Simulation summary

Compound; Space group; Theory; Result
hexagonal Te2Se; #186; HSE06 hybrid DFT; computed energy band gap 0.59 eV
tetragonal Al4Pd2Ni13W; #83; r2SCAN meta-GGA; bulk modulus 211 GPa